First-principles data

Al₂Ga₂PAs₃ in No. 8 / HSE06 hybrid DFT / calculated width of the largest electronic gap close to E_F: 1.989 eV / calculated HOMO-LUMO energy gap ΔE_HL: 1.989 eV
NbZrSi₂As₂ in No. 99, hafnium substituting for zirconium, on 1 of 4 sublattice sites / PET-MAD-S 1.6 (machine-learned potential) / ΔE_sub: 0.24 eV
CrOF3 in P41, Mn substituting for Cr, 1 in 8 / DFT (PBEsol) / net spin magnetization integrated over the cell: 9 μ_B / largest atomic spin magnetic moment: 1.506 μ_B
Al₃PtRu₂ in No. 65, neutral nitrogen interstitial, pure-element reservoirs, 24-atom supercell / DFT (PBEsol) / formation energy: 1.50 eV
Y2NiAs2 in P63/mmc / DFT (PBEsol) / mean density of states in a window of roughly ±0.4 eV centred on E_F: 0.330 states/eV per atom
Al₄Au₃MgSr₂ in No. 115, neutral missing aluminum atom (site 2 of 3), simulation box of 30 atoms / r2SCAN meta-GGA / mean density of states in a window of roughly ±0.4 eV centred on E_F: 0.485 states/eV per atom
AlPd₂Pt in No. 69, tin substituting for aluminum, on 1 of 8 sublattice sites / DFT (PBEsol) / mean density of states in a window of roughly ±0.4 eV centred on E_F: 0.563 states/eV per atom
Cd₄Na₄As₃P in No. 215 / HSE06 hybrid DFT / average electron effective mass: 0.03 m_e